| Crystal | Symmetry | Theory | Result |
|---|---|---|---|
| Ta<sub>2</sub>NbIr | P4<sub>2</sub>/mmc | DFT-r2SCAN | Bader volume averaged over Ta sites 15.1 Å^3; Bader volume averaged over Nb sites 14.4 Å^3; Bader volume averaged over Ir sites 23.4 Å^3 |
| C<sub>13</sub>H<sub>14</sub>N<sub>3</sub>O<sub>4</sub>P | C2 | r²SCAN+rVV10 | Bader volume averaged over C sites 10.1 Å^3; Bader volume averaged over H sites 4.6 Å^3; Bader volume averaged over P sites 2.8 Å^3; Bader volume averaged over O sites 18.1 Å^3; Bader volume averaged over N sites 14.6 Å^3 |